First-principles data

[PBE0-D3(BJ)//ωB97X-D3(BJ)] gas-phase reaction SiHF₃ + H₂ → SiH₂F₂ + HF (remark: the same calculation in ωB97M-V missed its lab check on activation energies): ΔH‡ (298 K, singlet path, vs. separated reactants) = 240.5 kJ/mol
[ωB97M-V//ωB97X-D3(BJ)] gas-phase reaction Rh(CH₃O)F₅ + CH₃OH → Rh(CH₃O)₂F₄ + HF (remark: this method missed its lab check on activation energies; spin-contaminated; a ground state's spin is unsure): enthalpy of activation at 298 K relative to the separated reactants on the quartet path = -27.4 kJ/mol
[PW6B95-D3(BJ)//ωB97X-D3(BJ)] gas-phase reaction GeCl₃OCH₃ + CH₃OH → GeCl₂(OCH₃)₂ + HCl (remark: the same calculation in ωB97M-V missed its lab check on activation energies): ΔH‡ (298 K, singlet path, vs. separated reactants) = 59.7 kJ/mol
[PBE0-D3(BJ)//ωB97X-D3(BJ)] Co(tmeda)Cl₂ + NH₂ → Co(CH₃N(CH₃)CH₂CHN(CH₃)CH₃)Cl₂ + NH₃ in the gas phase, tmeda: tetramethylethylenediamine (remark: the same calculation in ωB97M-V missed its lab check on activation energies; spin-contaminated): enthalpy barrier at 298 K with respect to the free reactants on the triplet potential energy surface = -22.8 kJ/mol
[PW6B95-D3(BJ)//ωB97X-D3(BJ)] gas-phase reaction NbF₃I₂ + HI → NbF₂I₃ + HF (remark: the same calculation in ωB97M-V missed its lab check on activation energies): ΔH‡ (298 K, singlet path, vs. separated reactants) = 32.3 kJ/mol
[ωB97M-V//ωB97X-D3(BJ)] gas-phase ligand exchange Cu(acac)2 + SiH(CH3)3 → CuH(acac) + Si(CH3)3(OC(CH3)(CHC(CH3)(O))), acac: acetylacetonate (remark: not checked against measurements; the saddle lies below the separated products): enthalpy of the doublet transition state relative to the separated reactants at 298 K = 86.5 kJ/mol
[r2SCAN-D4//ωB97X-D3(BJ)] the gas-phase reaction Hf(N(CH3)2)3Cp + cyclo[NHSiH2NHSiH2] → Hf(NHSiH2NHSiH2(cyclo[CHCHCHCHCH]))(N(CH3)2)3, second reactant: a molecular model of a silazane ring of two Si; surface modeled: silicon nitride (remark: not checked against measurements; another of the model's groups binds in the highest saddle, which may lie too low; a structure keeps a stray imaginary mode; part of the path wasn't followed, so the barrier may be higher): ΔH‡ (298 K, singlet path, vs. separated reactants) = 53.4 kJ/mol
[CCSD(T)//ωB97X-D3(BJ)] homogeneous gas reaction in which WOF₄ and GeH₄ swap ligands to yield WH(O)F₃ and GeH₃F (remark: not checked against measurements; its basis overbinds saddles with such heavy atoms, so the barrier is probably too low): ΔH‡ (298 K, singlet path, vs. separated reactants) = 104.8 kJ/mol
[PW6B95-D3(BJ)//ωB97X-D3(BJ)] gas-phase ligand exchange Ru(acac)2(CO)2 + SiH(CH3)3 → RuH(acac)(CO)2 + Si(CH3)3(OC(CH3)(CHC(CH3)(O))), acac: acetylacetonate (remark: not checked against measurements; part of the path wasn't followed, so the barrier may be higher): ΔH‡ (298 K, singlet path, vs. separated reactants) = 69.2 kJ/mol
[r2SCAN-D4//ωB97X-D3(BJ)] homogeneous gas reaction in which VCl₄ and SiH(CH₃)₃ swap ligands to yield VHCl₃ and SiCl(CH₃)₃ (remark: not checked against measurements): enthalpy of the doublet transition state relative to the separated reactants at 298 K = 74.1 kJ/mol
[CCSD(T)//PBE0-D3(BJ)] gas-phase reaction NiI2 + SiH4 → NiHI + SiH3I (remark: not checked against measurements; the saddle lies below the separated products; the program warned about an electronic state; a large T1 diagnostic; oxidative addition wasn't searched): enthalpy of activation at 298 K (one step, relative to separated reactants) = 81.0 kJ/mol
[CCSD(T)//ωB97X-D3(BJ)] gas-phase silyl group transfer between MoOCl₃ and SiH₂Cl₂ producing MoO(SiHCl₂)Cl₂ and HCl (remark: not checked against measurements; its basis overbinds saddles with such heavy atoms, so the barrier is probably too low): enthalpy of the doublet transition state relative to the separated reactants at 298 K = 109.0 kJ/mol
[r2SCAN-D4//ωB97X-D3(BJ)] gas-phase reaction Ru(C2H5)Cp(CO)2 + GeH₄ → RuHCp(CO)2 + GeH₃CH₂CH₃ (remark: not checked against measurements; part of the path wasn't followed, so the barrier may be higher): ΔH‡ (298 K, singlet path, vs. separated reactants) = 177.5 kJ/mol
[CCSD(T)//ωB97X-D3(BJ)] gas-phase reaction Ta(CH₃)₃Cl₂ + HBr → Ta(CH₃)₂BrCl₂ + CH₄ (remark: the same calculation in ωB97M-V missed its lab check on activation energies; its basis overbinds saddles with such heavy atoms, so the barrier is probably too low): ΔH‡ (298 K, singlet path, vs. separated reactants) = 21.8 kJ/mol
[PBE0-D3(BJ)//ωB97X-D3(BJ)] the gas-phase oxidative addition Rh(Me-amd)(CO)2 + CH3OH → RhH(Me-amd)(CH3O)(CO)2, Me-amd: N,N'-dimethylacetamidinate (remark: the same calculation in ωB97M-V missed its lab check on activation energies): ΔH‡ (298 K, singlet path, vs. separated reactants) = 171.5 kJ/mol
[ωB97M-V//ωB97X-D3(BJ)] the gas-phase ligand exchange RuOF4 + SiH(CH3)3 → RuH(O)F3 + SiF(CH3)3 (remark: not checked against measurements; a lower saddle may exist): ΔH‡ (298 K, singlet path, vs. separated reactants) = 18.2 kJ/mol
[PW6B95-D3(BJ)//ωB97X-D3(BJ)] gas-phase ligand exchange Ti(CH3)2CpCl + Al(CH3)3 → Ti(CH3)3Cp + Al(CH3)2Cl (remark: not checked against measurements; the saddle lies below the separated products): ΔH‡ (298 K, singlet path, vs. separated reactants) = -37.2 kJ/mol
[r2SCAN-D4//ωB97X-D3(BJ)] homogeneous gas reaction in which Sn(CH₃)₄ and BH₃ swap ligands to yield SnH(CH₃)₃ and BH₂CH₃ (remark: not checked against measurements): ΔH‡ (298 K, singlet path, vs. separated reactants) = 5.4 kJ/mol
[r2SCAN-D4//ωB97X-D3(BJ)] abstraction reaction RuH₂(PF₃)₄ + H → RuH(PF₃)₄ + H₂ in the gas phase (remark: the same calculation in ωB97M-V missed its lab check on activation energies): enthalpy of the doublet transition state relative to the separated reactants at 298 K = -14.1 kJ/mol
[r2SCAN-D4//ωB97X-D3(BJ)] protonolysis channel of the gas-phase Sn(CH₃)₄ + CH₃C(O)OH reaction leading to Sn(CH₃C(O)O)(CH₃)₃ + CH₄ (remark: the same calculation in ωB97M-V missed its lab check on activation energies): ΔH‡ (298 K, singlet path, vs. separated reactants) = 78.1 kJ/mol
[PW6B95-D3(BJ)//ωB97X-D3(BJ)] gas-phase abstraction Ni(EtCp)2 + CH3 → Ni(cyclo[C(CHCH3)CHCHCHCH])(EtCp) + CH4 (remark: the same calculation in ωB97M-V missed its lab check on activation energies; spin-contaminated; part of the path wasn't followed, so the barrier may be higher): enthalpy of the doublet transition state relative to the separated reactants at 298 K = 16.3 kJ/mol
[ωB97M-V//ωB97X-D3(BJ)] homogeneous gas reaction in which NbI₅ and SiH₂Cl₂ swap ligands to yield NbHI₄ and SiHCl₂I (remark: not checked against measurements): ΔH‡ (298 K, singlet path, vs. separated reactants) = 60.2 kJ/mol
[PBE0-D3(BJ)//ωB97X-D3(BJ)] homogeneous gas reaction in which Pt(CH₃)₂(CO)₂ oxidatively adds SiH₂Cl₂ to afford PtH(SiHCl₂)(CH₃)₂(CO)₂ (remark: the same calculation in ωB97M-V missed its lab check on activation energies): ΔH‡ (298 K, singlet path, vs. separated reactants) = 68.2 kJ/mol
[r2SCAN-D4//ωB97X-D3(BJ)] gas-phase silyl group transfer between RuCl₄ and SiHCl₃ producing Ru(SiCl₃)Cl₃ and HCl (remark: not checked against measurements; a ground state's spin is unsure): ΔH‡ (298 K, singlet path, vs. separated reactants) = 78.1 kJ/mol